Simulation summary

We ran DFT (r2SCAN) on Ga5InP3As3 (P31m) and found that its directionally averaged hole effective mass (harmonic mean) is 0.193 m_0 and its enthalpy of mixing ΔH_mix from the P3m1 end members In2PAs and Ga2PAs is 17.14 meV atom⁻¹. We ran DFT (r2SCAN) on face-centered cubic platinum (remark: doubtful) and found that its DOS within ~0.4 eV of E_F is 1.453 states/eV per atom. We ran optB88-vdW on BaScAlB2O7 (R3) and found that its average volume per atom is 16.4 Å^3/atom. We ran HSE06@PBE on a (010)-oriented ordered Sn0.5Ge0.5O2 surface (Cmmm) (film thickness 13.1 Å) and found that its calculated minimum direct band gap is 2.591 eV. When NiCoSi2 (Pmc2_1) is calculated with PET-OMat-S (machine-learned potential), the formation energy from the elements is -0.51 eV atom⁻¹. When NbTiBa2O6 (P4/mmm) is calculated with DFT (PBE) (remark: doubtful: it includes the strain energy of another functional's geometry), the formation energy from the elements is -2.97 eV atom⁻¹. When wurtzite Si0.5Ge0.5 (P6_3mc) is calculated with DFT (PBE), the average volume per atom is 22.1 Å^3/atom. We ran GFN1-xTB (tight binding) on a neutral lattice vacancy in copper (I4/mmm) (-0.8% biaxial (001) strain, 27-atom supercell, elemental reference states) (remark: doubtful: it relaxed to a cell whose proportions differ from the given one's by over 8%) and found that its ΔE_f is 0.09 eV. In experiments on Cu (Fm-3m), the vacancy formation energy is 1.17 eV (monovacancy, trapping model analysis, positron annihilation). We ran revPBE on a (11-20)-oriented Si2CGe surface (R3m) (film thickness 5.2 Å) and found that its DOS within ~0.2 eV of E_F is 0.318 states/eV per atom. When a two-dimensional structure of CdI2-type magnesium iodide (thickness of 2 layers) is calculated with PBE+D3(BJ), the ionization potential is 6.32 eV. When a neutral W monovacancy in MoTiWS6 (P3m1) (36-atom host supercell) is calculated with rev-vdW-DF2, the DOS within ~0.4 eV of E_F is 0.404 states/eV per atom. When a neutral N monovacancy in molybdenum mononitride (P6_3/mmc) (32-atom host supercell) is calculated with DFT (PBE), the DOS within ~0.4 eV of E_F is 0.441 states/eV per atom. When a (11-20)-oriented α-lithium aluminum oxide surface (film thickness 8.4 Å) is calculated with r2SCAN+D4, the calculated band gap E_g is 4.16 eV. We ran PBE+D3 on InGaSeTe (R3m) (remark: doubtful: it includes the strain energy of another functional's geometry) and found that its formation energy from the elements is -0.45 eV atom⁻¹. We ran rev-vdW-DF2 on a two-dimensional structure of ordered In0.5Ga0.5S (R3m) (1 layer thick) (remark: doubtful) and found that its ionization potential is 6.42 eV. When a (11-20)-oriented ordered Mg0.5Zn0.5Se surface (P3m1) (film thickness 6.1 Å) is calculated with DFT (PBEsol), the ionization potential is 5.97 eV. When a Zn substitutional on Ge (site 1 of 2) in CuAg5Ge2 (Pmm2) (x_Zn = 12.5%) is calculated with DFT (PBEsol), the a is 4.570 angstrom, the unit-cell parameter b is 5.700 angstrom, the c-axis length is 4.906 angstrom, the average distance from the dopant site to its 12 nearest neighbors is 2.792 angstrom and the atomic volume change ΔΩ/Ω_0 is -0.688 %. When a (010)-oriented Al2Ti surface (Cmmm) (film thickness 12.2 Å) is calculated with DFT (PBE), the DOS within ~0.2 eV of E_F is 0.479 states/eV per atom. We ran HSE06@PBE on a (010)-oriented AlGa2Sb3 surface (Imm2) (film thickness 19.5 Å) and found that its CBM depth below vacuum is 3.81 eV. We ran DFT (PBEsol) on a Si substitutional on Al (4-fold site) in Al2NP (P3m1) (at a (0001) biaxial strain of -2% (ordered structure's axes), site fraction 1/18) (remark: doubtful) and found that its M_tot per cell is 0.456 μ_B and its largest single-site spin moment (m_max) is 0.012 μ_B. We ran HSE06+D3(BJ) on a (010)-oriented ordered In0.8Al0.2P0.6Sb0.4 surface (R3m) (film thickness 8.6 Å) and found that its ionization potential is 5.35 eV. When an O substitutional on N in cubic zirconium mononitride (sublattice concentration 1/27) is calculated with DFT (PBEsol), the substitution energy is -1.32 eV. When a (001)-oriented Cr3S4-type Ti2FeS4 surface (C2/m) (film thickness 5.3 Å) is calculated with DFT (PBEsol), the calculated band gap E_g is 0.00 eV. We ran HSE06@PBE on a (11-20)-oriented ordered In0.5Al0.5P0.5As0.5 surface (R3m) (film thickness 8.2 Å) and found that its calculated band gap E_g is 1.93 eV.